DFT results

CuPdFe2 in I4/mmm / DFT-r2SCAN / volume: 12.8 Å³ per atom
WNbRbO6 in P41 / r2SCAN, at 300 K with vibrations / volume at 300 K with vibrations by r2SCAN: 15.77 Å³ per atom
TlGaO2 in Ima2 / DFT-r2SCAN / density: 8.09 g/cm³ / energy above competing phases: -17 meV/atom / cohesive energy: 4.22 eV/atom
MgGe2As2S2 in P-3m1 / DFT-HSE06 / calculated band gap: 1.69 eV
SnCaLi2S4 in I-42m / PBEsol, for one domain at 0 K / size of the longitudinal piezoelectric coefficient d along c: 0.0 pC/N
Ba4BN3H2 in R-3m / DFT-HSE06 / calculated least direct gap: 2.24 eV / density: 4.37 g/cm³ / energy above competing phases: 35 meV/atom
AuZnGa in F-43m / DFT-r2SCAN / formation energy: -0.21 eV per atom
WZnN2 in R3m / r2SCAN+rVV10 / formation energy: -0.49 eV per atom
beta-Mn-type Re2Mo3C / DFT-r2SCAN / formation energy: 0.00 eV per atom
ZnSm in Pm-3m / DFT-PBEsol / rise of pressure for each kelvin at fixed volume and 300 K by PBEsol: 2.38 MPa/K / absolute value of the change of pressure for each kelvin at fixed volume and 300 K by PBEsol: 2.38 MPa/K
Pb5Ca2Si in P4/mmm / DFT-PBEsol / density: 8.82 g/cm³ / states at Fermi level: 0.27 per eV per atom
HfSI in P42/mmc / r2SCAN+rVV10 / share of sunlight that a flat surface absorbs: 63 % / plasmonic quality −ε1/ε2 at 633 nm: 0.00 / reflectance at 633 nm: 25 %